DFT results

hydroxylated α-Al2O3(0001), with 15.3 bridging OH per nm², reaction O-AlMe(OiPr)* → O-AlMe(OH)* + MeCH=CH2 (alkene elimination; following O-H* + AlMe2(OiPr) → O-AlMe(OiPr)* + CH4; the grafted Al is bonded to one O and one OH of the surface), 1.37 nm² cell / HSE06-D3(BJ)//r2SCAN+rVV10 (remark: not checked against measurements) / activation barrier 2.16 eV / reverse barrier (from the adsorbed products) 1.68 eV
IGZO (InGaZnO4) (P2/m), W-N pair (W_In–N_O), Ga and Zn ordered in rows, charge +2, on the In site with 6 O at 2.17 to 2.23 Å and the O site with 1 Ga at 1.94 Å and 3 In at 2.21 to 2.23 Å, atom: N with 1 W at 1.80 Å, 1 Ga at 2.05 Å and 2 In at 2.41 to 2.42 Å, part of the defect / PBEsol ΔSCF on r2SCAN geometries (remark: such values missed their lab check) / core-level N 1s binding-energy shift (relative to N on O's site at charge -1) 1.92 eV
the reaction CH3CH(OH)CH2NCH2* → CH3CH(O)CH2NCH2* + H* on Ni-terminated δ-Ni2Si(100) (axes b < a < c) / rev-vdW-DF2 (remark: this method missed its lab check) / activation barrier from the adsorbed reactant 0.80 eV / energy of the transition state relative to the gas-phase reactant -1.09 eV
a-HfO2 surface after ligand exchange of 5.0 OH/nm² by Br, starting from 6.7 OH/nm², simulation cell with a 1.20 nm² cross-section parallel to the surface / RPBE//r2SCAN+rVV10 (remark: a rebuilt layer, which a real surface needn't reach; one patch of a glass that a learned potential made) / shift of the vacuum level from the unmodified surface (against the potential deep in the slab) 1.91 eV